Calculated properties

When ordered KInAs0.75P0.25 [P1, No. 1] is calculated with HSE06, the calculated minimum vertical band gap is 1.182 eV and the reciprocal of the direction-averaged inverse hole effective mass is 0.731 m₀.
We ran r²SCAN+D3(BJ) on ordered Hf0.75Ti0.25SSe [P-3m1, No. 164] ((0001) plane strained biaxially by +1.5%) and found that its calculated minimum vertical band gap is 0.424 eV.
When CaTiF6 [R-3] is calculated with PBEsol, the calculated minimum vertical band gap is 4.887 eV.
When Pb2Ti3O8 (lead titanium oxide) [C2/m, No. 12] is calculated with PBEsol, the calculated minimum vertical band gap is 1.716 eV.
When C6H4S4 [P-1, No. 2] (under 1.5 GPa) is calculated with HSE12, the calculated minimum vertical band gap is 2.807 eV and the reciprocal of the direction-averaged inverse hole effective mass is 1.848 m₀.
When PbC2O4 [C2/c, No. 15] is calculated with HSE06, the calculated minimum vertical band gap is 4.263 eV.
We ran PBEsol on HgPb2S2Te [I-4m2, No. 119] and found that its calculated minimum vertical band gap is 0.839 eV.
When NiRb2BrCl2I [Amm2, No. 38] is calculated with M08-SO, the calculated minimum vertical band gap is 5.630 eV.
We ran r2SCAN on Sr3GeH2 [Cmcm, No. 63] and found that its calculated minimum vertical band gap is 0.618 eV.
When BeCd3Te4 (beryllium cadmium telluride) [I-42m, No. 121] is calculated with r2SCAN, the calculated minimum vertical band gap is 1.648 eV.
We ran DD-r²SCANH on C2H3N [P21/c] (at 3 GPa) and found that its calculated minimum vertical band gap is 10.06 eV.
When MgGa2O4 (magnesium gallium oxide) [Pnma, No. 62] (+2.25% shear deformation between [100] and [010]) is calculated with r2SCAN, the calculated minimum vertical band gap is 3.870 eV.
We ran LDA on C8H8O2Te2 [P-1] (+0.5% biaxial strain in the (001) plane) and found that its calculated minimum vertical band gap is 0.793 eV.
We ran TASK on ordered In0.75Ga0.25P0.5Sb0.5 [Cm, No. 8] and found that its calculated minimum vertical band gap is 0.382 eV.
We ran r²SCAN+D3(BJ) on Ga2In4Te3Se3 [P3m1, No. 156] (ε_biax = +2.4% in the (0001) plane, all other strains zero) and found that its calculated minimum vertical band gap is 0.305 eV.
We ran HSE06 on ordered In0.5Ga0.5P0.5Sb0.5 [P222_1, No. 17] ((001) plane strained biaxially by +2%) and found that its calculated minimum vertical band gap is 0.275 eV.
We ran HSE06 on ordered Ga0.5Sc0.5BN2 [I-4m2, No. 119] and found that its calculated minimum vertical band gap is 2.108 eV.
When ZnCu2SiS2Se2 [Fmm2, No. 42] (under 12 GPa) is calculated with r2SCAN, the calculated minimum vertical band gap is 1.765 eV.
When ScSiSe3 [P-31m, No. 162] is calculated with DD-PBE0, the calculated minimum vertical band gap is 1.999 eV.
When In5Sb3S3 [Pmm2, No. 25] (same cell size and shape as In5As3S3) is calculated with B1WC (remark: doubtful), the calculated minimum vertical band gap is 0.332 eV.
Experimentally, SnO2 (P42/mnm) has a band gap of 3.6 eV (n-type). We ran DD-r²SCANH on cassiterite (SnO2) (+2.25% shear deformation between [110] and [001]) and found that its calculated minimum vertical band gap is 3.841 eV.
When Cs4Ca2Cl4IBr3 [Amm2] (-0.5% uniaxial strain along [010]) is calculated with HSE06, the calculated minimum vertical band gap is 5.468 eV, the E(ε) − E(0) is 0.097 meV/atom and the stress along the uniaxial loading direction (positive for tension) is -0.135 GPa.
When C20H10N2 [P-1, No. 2] (under 6 GPa) is calculated with DD-RSH-CAM, the calculated minimum vertical band gap is 1.437 eV.
We ran r²SCAN+D3(BJ) on C14H24Si2 [C2/m, No. 12] (under 0.5 GPa) and found that its calculated minimum vertical band gap is 4.871 eV.
We ran HSE06 on In4GeSb2Te [I-42m, No. 121] and found that its calculated minimum vertical band gap is 0.304 eV.
We ran rev-vdW-DF2 on an isolated sheet of AlSe (aluminum selenide) and found that its calculated minimum vertical band gap is 2.708 eV.
We ran HSE06 on ScBiTe3 (scandium bismuth telluride) [P-1, No. 2] and found that its calculated minimum vertical band gap is 1.635 eV.
When palmierite-type Nb2Ba3O8 [R-3m, No. 166] (under 1.5 GPa) is calculated with HSE06, the calculated minimum vertical band gap is 6.330 eV.
When Zn3Cd3Se5Te [P3m1, No. 156] (ε_biax = +1.6% in the (0001) plane, all other strains zero) is calculated with HSE06, the calculated minimum vertical band gap is 1.304 eV, the E(ε) − E(0) is 4.355 meV/atom and the average in-plane stress (σxx + σyy)/2 (tensile > 0) is 1.791 GPa.
When KLiZnS2 (potassium lithium zinc sulfide) [I-4m2, No. 119] (same cell size and shape as RbLiZnS2) is calculated with PBEsol0, the calculated minimum vertical band gap is 4.262 eV.
When Ag2SrSiO3Se [P1, No. 1] is calculated with evGW@r²SCAN, the calculated minimum vertical band gap is 2.582 eV.
When WMg4Te3O16 [C2, No. 5] (ε_biax = -3% in the (001) plane, all other strains zero) is calculated with HSE06, the calculated minimum vertical band gap is 4.542 eV and the average in-plane stress (σxx + σyy)/2 (tensile > 0) is -11.52 GPa.